(110)-oriented L10 iron palladium surface by r2SCAN => surface energy per unit area 1.9 J m-2